DFT results

With DFT-PBEsol, we obtain for Co2NiPt in #65 a crystal density of 13.10 g cm⁻³, a mean distance to the closest neighbouring atom of 2.524 angstrom, a lattice parameter a of 5.048 angstrom, a unit-cell edge length b of 7.231 angstrom, a unit-cell parameter c of 2.581 angstrom and an avg. NN distance at the Pt site (12 neighbors) of 2.554 angstrom.

With GFN1-xTB (tight binding), we obtain for Ga3InN4 in #156 (remark: without LO-TO splitting) a highest phonon wavenumber at q = 0 (without LO–TO splitting) of 510 1/cm.